First-principles data

CaSn2S3 (I4/mmm), electrons as charge carriers by r2SCAN + SOC (remark: The undoped crystal's own electrons and holes change the coefficient by 10 μV/K or more up to 10¹⁹ per cm³ at 600 K and up to 10¹⁹ at 900 K, and the second set's often at heavier doping and lower temperature too. Those values, of which some even have their sign reversed, hang on the gap, and on giving electrons and holes the same relaxation time. r2SCAN usually makes a gap too narrow. HSE06 gives these bands a gap of 0.47 eV) → peak relaxation-time-normalized power factor at 300 K 12 ×10¹⁰ W/(m K² s), peak relaxation-time-normalized power factor at 600 K 24 ×10¹⁰ W/(m K² s), peak relaxation-time-normalized power factor at 900 K 44 ×10¹⁰ W/(m K² s)
K4CaU3O12 (Im-3m), holes by r2SCAN + SOC → peak relaxation-time-normalized power factor at 300 K 11 ×10¹⁰ W/(m K² s), peak relaxation-time-normalized power factor at 600 K 24 ×10¹⁰ W/(m K² s), peak relaxation-time-normalized power factor at 900 K 28 ×10¹⁰ W/(m K² s)
UH12C8O6 (P-1), p-type conduction by HSE06 + SOC → peak relaxation-time-normalized power factor at 300 K 21 ×10¹⁰ W/(m K² s), peak relaxation-time-normalized power factor at 600 K 25 ×10¹⁰ W/(m K² s), peak relaxation-time-normalized power factor at 900 K 23 ×10¹⁰ W/(m K² s)
α-Y2Si2O7, electrons as charge carriers by HSE06 + SOC → peak relaxation-time-normalized power factor at 300 K 3.1 ×10¹⁰ W/(m K² s), peak relaxation-time-normalized power factor at 600 K 7.1 ×10¹⁰ W/(m K² s), peak relaxation-time-normalized power factor at 900 K 9.5 ×10¹⁰ W/(m K² s)
FeAsP (P2_1/c), p-type conduction by r2SCAN + SOC (remark: The undoped crystal's own electrons and holes change the coefficient by 10 μV/K or more up to 10¹⁹ per cm³ at 600 K and up to 10²⁰ at 900 K, and the second set's often at heavier doping and lower temperature too. Those values, of which some even have their sign reversed, hang on the gap, and on giving electrons and holes the same relaxation time. r2SCAN usually makes a gap too narrow) → peak relaxation-time-normalized power factor at 300 K 24 ×10¹⁰ W/(m K² s), peak relaxation-time-normalized power factor at 600 K 41 ×10¹⁰ W/(m K² s), peak relaxation-time-normalized power factor at 900 K 46 ×10¹⁰ W/(m K² s)
MoP2O8 (P21212), electrons by HSE06 + SOC (remark: The electrons are so heavy that they may hop rather than move in bands, which the calculation assumes) → peak relaxation-time-normalized power factor at 300 K 9.8 ×10¹⁰ W/(m K² s), peak relaxation-time-normalized power factor at 600 K 9.8 ×10¹⁰ W/(m K² s), peak relaxation-time-normalized power factor at 900 K 8.4 ×10¹⁰ W/(m K² s)
SrIn2 (P6_3/mmc), p-type conduction by r2SCAN + SOC (remark: The undoped crystal's own electrons and holes change the coefficient by 10 μV/K or more up to 10²⁰ per cm³ at 300 K, up to 10²⁰ at 600 K and up to 10²⁰ at 900 K, and the second set's often at heavier doping and lower temperature too. Those values, of which some even have their sign reversed, hang on the overlap, and on giving electrons and holes the same relaxation time. r2SCAN can close a real gap. HSE06 gives these bands no gap) → peak relaxation-time-normalized power factor at 300 K 1.9 ×10¹⁰ W/(m K² s), peak relaxation-time-normalized power factor at 600 K 7.0 ×10¹⁰ W/(m K² s), peak relaxation-time-normalized power factor at 900 K 12 ×10¹⁰ W/(m K² s)
BeAs2 (C2/c), electrons as charge carriers by r2SCAN + SOC (remark: The undoped crystal's own electrons and holes change the coefficient by 10 μV/K or more up to 10¹⁸ per cm³ at 600 K and up to 10¹⁹ at 900 K, and the second set's often at heavier doping and lower temperature too. Those values hang on the gap, and on giving electrons and holes the same relaxation time. r2SCAN usually makes a gap too narrow. HSE06 gives these bands a gap of 0.92 eV) → peak relaxation-time-normalized power factor at 300 K 14 ×10¹⁰ W/(m K² s), peak relaxation-time-normalized power factor at 600 K 39 ×10¹⁰ W/(m K² s), peak relaxation-time-normalized power factor at 900 K 66 ×10¹⁰ W/(m K² s)
K3As (P6_3/mmc), p-type conduction by HSE06 + SOC (remark: The holes are so heavy that they may hop rather than move in bands, which the calculation assumes) → peak relaxation-time-normalized power factor at 300 K 27 ×10¹⁰ W/(m K² s), peak relaxation-time-normalized power factor at 600 K 27 ×10¹⁰ W/(m K² s), peak relaxation-time-normalized power factor at 900 K 26 ×10¹⁰ W/(m K² s)
Ba2MgBi2 (Cmc2_1), electrons as charge carriers by r2SCAN + SOC (remark: The undoped crystal's own electrons and holes change the coefficient by 10 μV/K or more up to 10¹⁸ per cm³ at 600 K and up to 10¹⁹ at 900 K, and the second set's often at heavier doping and lower temperature too. Those values hang on the gap, and on giving electrons and holes the same relaxation time. r2SCAN usually makes a gap too narrow. HSE06 gives these bands a gap of 0.47 eV) → peak relaxation-time-normalized power factor at 300 K 4.5 ×10¹⁰ W/(m K² s), peak relaxation-time-normalized power factor at 600 K 11 ×10¹⁰ W/(m K² s), peak relaxation-time-normalized power factor at 900 K 18 ×10¹⁰ W/(m K² s)
tetragonal K2SnCl6, electrons as charge carriers by r2SCAN + SOC → peak relaxation-time-normalized power factor at 300 K 3.1 ×10¹⁰ W/(m K² s), peak relaxation-time-normalized power factor at 600 K 8.3 ×10¹⁰ W/(m K² s), peak relaxation-time-normalized power factor at 900 K 14 ×10¹⁰ W/(m K² s)
GeIr2Se5 (P2/m), p-type conduction by HSE06 + SOC → peak relaxation-time-normalized power factor at 300 K 12 ×10¹⁰ W/(m K² s), peak relaxation-time-normalized power factor at 600 K 19 ×10¹⁰ W/(m K² s), peak relaxation-time-normalized power factor at 900 K 25 ×10¹⁰ W/(m K² s)
LaBiO4 (C2/c), p-type conduction by r2SCAN + SOC (remark: The undoped crystal's own electrons and holes change the coefficient by 10 μV/K or more up to 10¹⁸ per cm³ at 900 K, and the second set's often at heavier doping and lower temperature too. Those values hang on the gap, and on giving electrons and holes the same relaxation time. r2SCAN usually makes a gap too narrow. HSE06 gives these bands a gap of 2.49 eV) → peak relaxation-time-normalized power factor at 300 K 15 ×10¹⁰ W/(m K² s), peak relaxation-time-normalized power factor at 600 K 22 ×10¹⁰ W/(m K² s), peak relaxation-time-normalized power factor at 900 K 24 ×10¹⁰ W/(m K² s)
Ho2O2Se (P-3m1), p-type conduction by HSE06 → peak relaxation-time-normalized power factor at 300 K 15 ×10¹⁰ W/(m K² s), peak relaxation-time-normalized power factor at 600 K 32 ×10¹⁰ W/(m K² s), peak relaxation-time-normalized power factor at 900 K 47 ×10¹⁰ W/(m K² s)
AgInTeS (Cc), p-type conduction by r2SCAN + SOC (remark: The undoped crystal's own electrons and holes change the coefficient by 10 μV/K or more up to 10¹⁹ per cm³ at 900 K, and the second set's often at heavier doping and lower temperature too. Those values, of which some even have their sign reversed, hang on the gap, and on giving electrons and holes the same relaxation time. r2SCAN usually makes a gap too narrow. HSE06 gives these bands a gap of 1.09 eV) → peak relaxation-time-normalized power factor at 300 K 7.7 ×10¹⁰ W/(m K² s), peak relaxation-time-normalized power factor at 600 K 23 ×10¹⁰ W/(m K² s), peak relaxation-time-normalized power factor at 900 K 35 ×10¹⁰ W/(m K² s)
Ca2Ge3O8 (C2/m), electrons as charge carriers by r2SCAN + SOC → peak relaxation-time-normalized power factor at 300 K 2.7 ×10¹⁰ W/(m K² s), peak relaxation-time-normalized power factor at 600 K 7.4 ×10¹⁰ W/(m K² s), peak relaxation-time-normalized power factor at 900 K 13 ×10¹⁰ W/(m K² s)
BaSrGaGeN (P21/m), electrons by r2SCAN + SOC (remark: The undoped crystal's own electrons and holes change the coefficient by 10 μV/K or more up to 10¹⁹ per cm³ at 300 K, up to 10²⁰ at 600 K and up to 10²⁰ at 900 K, and the second set's often at heavier doping and lower temperature too. Those values, of which some even have their sign reversed, hang on the gap, and on giving electrons and holes the same relaxation time. r2SCAN usually makes a gap too narrow. HSE06 gives these bands a gap of 0.37 eV) → peak relaxation-time-normalized power factor at 300 K 7.7 ×10¹⁰ W/(m K² s), peak relaxation-time-normalized power factor at 600 K 19 ×10¹⁰ W/(m K² s), peak relaxation-time-normalized power factor at 900 K 28 ×10¹⁰ W/(m K² s)
Sc2Se3 (R-3), electrons as charge carriers by r2SCAN + SOC (remark: The undoped crystal's own electrons and holes change the coefficient by 10 μV/K or more up to 10¹⁸ per cm³ at 900 K, and the second set's often at heavier doping and lower temperature too. Those values hang on the gap, and on giving electrons and holes the same relaxation time. r2SCAN usually makes a gap too narrow. HSE06 gives these bands a gap of 1.68 eV) → peak relaxation-time-normalized power factor at 300 K 25 ×10¹⁰ W/(m K² s), peak relaxation-time-normalized power factor at 600 K 34 ×10¹⁰ W/(m K² s), peak relaxation-time-normalized power factor at 900 K 38 ×10¹⁰ W/(m K² s)
Pd2In2O7 (Fd-3m), electrons as charge carriers by HSE06 + SOC → peak relaxation-time-normalized power factor at 300 K 17 ×10¹⁰ W/(m K² s), peak relaxation-time-normalized power factor at 600 K 27 ×10¹⁰ W/(m K² s), peak relaxation-time-normalized power factor at 900 K 31 ×10¹⁰ W/(m K² s)
SnS2 (R-3m), electrons as charge carriers by HSE06 + SOC → peak relaxation-time-normalized power factor at 300 K 15 ×10¹⁰ W/(m K² s), peak relaxation-time-normalized power factor at 600 K 33 ×10¹⁰ W/(m K² s), peak relaxation-time-normalized power factor at 900 K 52 ×10¹⁰ W/(m K² s)
SrTeS2 (C2/c), p-type conduction by HSE06 + SOC → peak relaxation-time-normalized power factor at 300 K 29 ×10¹⁰ W/(m K² s), peak relaxation-time-normalized power factor at 600 K 37 ×10¹⁰ W/(m K² s), peak relaxation-time-normalized power factor at 900 K 40 ×10¹⁰ W/(m K² s)
LiGaAs2O7 (C2), p-type conduction by HSE06 + SOC → peak relaxation-time-normalized power factor at 300 K 14 ×10¹⁰ W/(m K² s), peak relaxation-time-normalized power factor at 600 K 21 ×10¹⁰ W/(m K² s), peak relaxation-time-normalized power factor at 900 K 21 ×10¹⁰ W/(m K² s)
RbTbS2 (R-3m), electrons as charge carriers by r2SCAN + SOC → peak relaxation-time-normalized power factor at 300 K 12 ×10¹⁰ W/(m K² s), peak relaxation-time-normalized power factor at 600 K 33 ×10¹⁰ W/(m K² s), peak relaxation-time-normalized power factor at 900 K 59 ×10¹⁰ W/(m K² s)
matlockite (PbClF) (P4/nmm), electrons as charge carriers by HSE06 + SOC → peak relaxation-time-normalized power factor at 300 K 15 ×10¹⁰ W/(m K² s), peak relaxation-time-normalized power factor at 600 K 35 ×10¹⁰ W/(m K² s), peak relaxation-time-normalized power factor at 900 K 51 ×10¹⁰ W/(m K² s)